Computed values

r2SCAN run on Mg3Zr2Ti2 (Cmmm) finished: absorption cross section per unit volume of a small sphere in water from 400 to 700 nm = 11 μm²/μm³, absorption cross section per unit volume of a small sphere in water from 700 to 1350 nm = 3.1 μm²/μm³